α-cristobalite SiO2(101) slab bearing 4.9 single silanols (≡Si-OH) per square nanometer of surface, band of the antisymmetric Hf-N stretch of N bonded to two C and Hf (mixed with the rock of CH3 bonded to N; symmetric N-C stretch of CH3 bonded to N; one mode per cell) at the reacting site after the step Mg-O-H* + Hf(NMe2)4 → Mg-O-Hf(NMe2)3* + HNMe2 (earlier: MgCp2 binds at O-H and loses Cp as CpH, then H2O replaces the grafted group's Cp with OH, releasing CpH), computational cell 1.6 nm² in area by rev-vdW-DF2 (remark: not checked against measurements; the product may have lower forms) -> infrared intensity (per cell, field normal to the surface) 3.0 km/mol
Si(001)-2×1 surface without adsorbates, band of the antisymmetric Si-C stretch of C bonded to four Si (mixed with the rock of SiH3 bonded to Si; rock of SiH2 bonded to C and Si; the lower in wavenumber of 2 such; one mode per cell) at the reacting site after the step Si2H6(g) → Si2H5* + H* (at the two atoms of one dimer (bare Si and bare C)), computational cell 2.4 nm² in area by rev-vdW-DF2 (remark: not checked against measurements; the product may have lower forms; less sure, as it couples to atoms that were held) -> infrared intensity (per cell, field normal to the surface) 0.0 km/mol
(10-10) face of beta-Si3N4 carrying 4.5 NH2 sites and 4.5 NH sites per nm², band of the symmetric N-H stretch of hydrogen-bonded NH2 bonded to Si (one mode per cell) at the reacting site after the step N-H* + SiMe3(NMe2) → N-SiMe3* + HNMe2, computational cell 1.3 nm² in area by PBEsol (remark: not checked against measurements; the product may have lower forms) -> infrared intensity (per cell, field normal to the surface) 2.8 km/mol
hydroxylated (-111) surface of monoclinic HfO2 with 2.3 terminal OH/nm² and 2.3 bridging OH/nm², band of the antisymmetric deformation of CH3 bonded to C (2 modes per cell) at the reacting site after the step O-H* + Ru(EtCp)(dmpd) → O-Ru(EtCp)* + Hdmpd (dmpd = 2,4-dimethylpentadienyl), computational cell 1.3 nm² in area by rev-vdW-DF2 (remark: not checked against measurements; the product may have lower forms) -> infrared intensity (per cell, field normal to the surface) 3.9 km/mol
bare Ir(111), band of the symmetric C-H stretch of CH2 bonded to C and Ir (one mode per cell) at the reacting site after the step Ru(EtCp)2 → C14H17Ru* + H* (Ru(EtCp)2 dissociates at a C-H bond of an ethyl's CH3), 1.0 nm² cell by r2SCAN+rVV10 (remark: not checked against measurements; the product may have lower forms) -> infrared intensity (per cell, field normal to the surface) 0.1 km/mol
amorphous InGaZnO4 with 6.9 OH/nm², band of the C-C stretch of CH3 bonded to C (mixed with the skeletal bend at SiH2 bonded to N and O; bend of OH bonded to Ga and In; the 3rd highest in wavenumber of 3 such; one mode per cell) at the reacting site before the step O-H* + O-SiH2(NHtBu)* → (O)2SiH2* + tBuNH2 (earlier: SiH2(NHtBu)2 binds at O-H and loses NHtBu as tBuNH2), computational cell 1.2 nm² in area by rev-vdW-DF2 (remark: not checked against measurements; one small patch, and a learned potential made the glass) -> infrared intensity (per cell, field normal to the surface) 14 km/mol
bare Ru(0001), band of the twist of NH2 bonded to two Ru (2 modes per cell) at the reacting site after the step N2H4 → NH2* + NH2* (N2H4 dissociates at its N-N bond), 1.0 nm² cell by rev-vdW-DF2 (remark: not checked against measurements; the product may have lower forms) -> infrared intensity (per cell, field normal to the surface) 0.0 km/mol